Computed values

Within DFT-PBEsol, hexagonal KNbTe2 in P6_3/mmc is found to have a m_h* (harmonic average over directions) of 0.691 m_e, a Hill-averaged shear modulus G_H of 30.95 GPa, a VRH-averaged elastic modulus E of 76.42 GPa, an elastic constant C11 of 87.45 GPa and an elastic constant C12 of 27.80 GPa.
Within rev-vdW-DF2, triclinic Cs2Ag2HfSe3S in P1 (remark: doubtful: it includes the strain energy of another functional's geometry) is found to have a formation energy per atom of -1.0 eV per atom.
Within MACE-MPA-0 (machine-learned potential), Pd4Ni in I4/mmm (-1% uniaxial strain along [110]) is found to have an elastic strain energy of 0.410 meV per atom and a uniaxial stress (tension positive) of -0.889 GPa.
rhombohedral Rb2Na2HgAs2 in R-3m (on the lattice of K2Na2HgAs2) was studied in PBEsol+SOC, where its lowest zone-center optical phonon frequency (negative if imaginary) equals 22.83 cm-1.
tetragonal CsKSe in P4_2/mmc was studied in mBEEF, where its electron band mass equals 0.38 m_e.
rhombohedral Zn5SeTe4 in R3m was studied in PET-OMat-S (machine-learned potential) (remark: without LO-TO splitting), where its highest Γ-point phonon frequency equals 210 cm-1.
Within GAM, ZrSc2Pt3Pd3In3 in Imm2 (remark: doubtful: the cell and its end members may not have kept one structure) is found to have an enthalpy of mixing ΔH_mix from the F-43m end members ScPtPdIn and ZrPtPdIn of 1.537 meV per atom.
Within DFT-PBEsol, Nb4B2SnP in P-6m2 is found to have an electrical resistivity at 300 K of 22 μΩ·cm.
orthorhombic MgZn2S2Te in Imm2 (-0.8% uniaxial strain along [100]) was studied in PET-OMAD-S (machine-learned potential), where its elastic strain energy equals 0.339 meV per atom and its uniaxial stress (tension positive) equals -0.590 GPa.
Within DFT-HSE06, tetragonal VAu5 in P4/mmm (remark: not the ground state; doubtful) is found to have a K_0 of 156 GPa.
monoclinic MgMn2HgTe4 in Pm was studied in PBEsol+SOC (remark: not the ground state), where its computed E_g equals 0.0 eV.
Within DFT-HSE06, trigonal Sc6Sn2O in P-3m1 is found to have a density of electronic states g(E) within roughly 0.2 eV on either side of the Fermi level of 0.800 states/eV per atom.
Within PET-OMat-S (machine-learned potential), orthorhombic Ca2PdNiZn in Imm2 is found to have a formation energy per atom of -0.5 eV per atom.
Within DFT-r2SCAN, orthorhombic Zn4S2SeTe in Amm2 is found to have a computed E_g of 1.3 eV.
Within r2SCAN+D3(BJ), A15 V3Ir (+3.6% biaxial strain in the (111) plane) is found to have a density of electronic states g(E) within roughly 0.2 eV on either side of the Fermi level of 0.588 states/eV per atom, an elastic strain energy of 43.15 meV per atom and an avg. in-plane stress (+ = tension) of 13.72 GPa.
Within DFT-PBEsol, tetragonal CuAgCoBr4 in I-4 (+3% uniaxial strain along [110]) is found to have a computed E_g of 0.5 eV.
Within r2SCAN+SOC, orthorhombic BeZn4Se3Te2 in Imm2 (-1.5% uniaxial strain along [010]) is found to have an elastic strain energy of 1.436 meV per atom and a uniaxial stress (tension positive) of -1.297 GPa.
Within PET-OMAD-S (machine-learned potential), rhombohedral Al4C3 in R-3m is found to have an orientation-averaged phonon thermal conductivity at room temperature of 21.31 W/mK, a phonon thermal conductivity perpendicular to the c-axis at room temperature of 22.26 W/mK, a κ_L along the c axis at room temperature of 19.42 W/mK and an average lattice thermal conductivity of the isotopically pure crystal at room temperature of 21.36 W/mK.
tetragonal WMnCoGa in I4/mmm was studied in DFT-HSE06, where its K_0 equals 243 GPa.
Within DFT-HSE06, cubic ScRhNiCd in F-43m is found to have a density of electronic states g(E) within roughly 0.2 eV on either side of the Fermi level of 0.484 states/eV per atom and a mean magnitude of the group velocity on the Fermi surface of 4.003 10⁵ m/s.
Within DFT-PBEsol, Pb2AlNbO6 in I4/m is found to have a K_0 of 185 GPa.
Within DFT-r2SCAN, orthorhombic WBiO4 in Pnc2 (remark: doubtful: two programs disagree under PBEsol) is found to have an a-axis length of 6.200 Å and an average nearest-neighbour interatomic distance of 1.900 Å.
Within DFT-PBEsol, orthorhombic YIn2AlN4 in Cmmm is found to have an electron band mass of 0.12 m_e.
tetragonal AgAlGeSe4 in I-4 was studied in DFT-PBEsol, where its elastic constant C33 equals 53.63 GPa, its elastic constant C44 equals 27.92 GPa, its Poisson's ratio from the Hill-averaged bulk and shear moduli equals 0.274, its polycrystalline P-wave velocity equals 3.497 km/s, its transverse wave speed c_T in a polycrystalline solid equals 1.951 km/s and its Debye temperature from elastic constants equals 223.2 K.